First-principles data

compound	space group	system	method	remark	result
Pb2ZrO4 (lead zirconium oxide)	P42/mbc	spin polarization neglected	r2SCAN+rVV10	-	volume 18 Å³ per atom
intermetallic VZn2(10-11) surface	P6/mmm	-	r2SCAN+D4	-	surface energy 1.7 J/m²
MnCoSi2	P21	(001) surface	r2SCAN meta-GGA	-	surface energy 2.0 J/m²
MgSc2ZrO6 (magnesium scandium zirconium oxide)	R3	-	AFQMC on cohesion (with the RPA's size correction)	-	cohesive energy by AFQMC 6.84 eV per atom; share of the cohesive energy that comes from correlation 30 %
CaAs2Se4	Pc	-	r2SCAN meta-GGA	-	volume 27 Å³ per atom
WSi2O7	Pa-3	-	r2SCAN+rVV10	-	magnetic moment 0.0 μB per atom
BaSO4	Cmcm	-	r2SCAN meta-GGA	-	magnetic moment 0.0 μB per atom
SrSiF6·2H2O	C2/m	-	G0W0 with the Bethe-Salpeter equation (from r2SCAN)	-	energy of the lowest direct exciton by G0W0 and the Bethe-Salpeter equation 9.08 eV; calculated binding energy of the exciton that the optical gap counts 1.73 eV
Na2Ti3F8 (sodium titanium fluoride)	C2/m	-	r2SCAN+U	the magnetic order is undecided	largest atomic moment 1.40 μB; magnetisation 0.13 T; lead of parallel spins over the best other order -29 meV per magnetic atom
ZrTa5C2 (zirconium tantalum carbide)	C2	-	r2SCAN meta-GGA	-	magnetic moment 0.0 μB per atom
Cu2ScO4	C2/c	-	r2SCAN+U	-	bulk modulus 185 GPa
Na5BO4	I222	-	r2SCAN meta-GGA	-	density 2.61 g/cm³; energy above competing phases 111 meV/atom; cohesive energy 4.09 eV/atom